Calculated properties

Zn substituting for one Si atom in the top layer of Si/Ti-terminated TiSi(210), axes b < c < a; rev-vdW-DF2; vertical offset of Zn above the highest atoms of the clean substrate 0.10 angstrom; shift of Zn from its lattice site 0.11 angstrom; r(Zn–nearest Si) 2.44 angstrom; r(Zn–nearest Ti) 2.61 angstrom; net Bader charge of Zn -0.73 e; largest atomic displacement in the host lattice 0.09 angstrom
substitutional Zn at the Ti site 5.1 Å below the Si/Ti-terminated Ti5Si3(0001) surface; rev-vdW-DF2; vertical offset of Zn above the highest atoms of the clean substrate -5.13 angstrom; shift of Zn from its lattice site 0.16 angstrom; r(Zn–nearest Si) 2.59 angstrom; r(Zn–nearest Ti) 3.03 angstrom; net Bader charge of Zn -0.12 e; largest atomic displacement in the host lattice 0.17 angstrom
Zn_Ti in C49-TiSi2(021) (Si termination, site depth 4.2 Å), lattice parameters a < c < b; rev-vdW-DF2 (remark: the real surface would probably be partly covered by its own adatoms); vertical offset of Zn above the highest atoms of the clean substrate -3.84 angstrom; shift of Zn from its lattice site 0.39 angstrom; r(Zn–nearest Si) 2.46 angstrom; net Bader charge of Zn 0.27 e; largest atomic displacement in the host lattice 0.13 angstrom
Zn in place of one Ta atom 3.3 Å below the N-terminated ε-TaN(10-11) surface; rev-vdW-DF2; vertical offset of Zn above the highest atoms of the clean substrate -3.21 angstrom; shift of Zn from its lattice site 0.14 angstrom; r(Zn–nearest N) 2.03 angstrom; r(Zn–nearest Ta) 2.84 angstrom; net Bader charge of Zn 0.76 e; largest atomic displacement in the host lattice 0.14 angstrom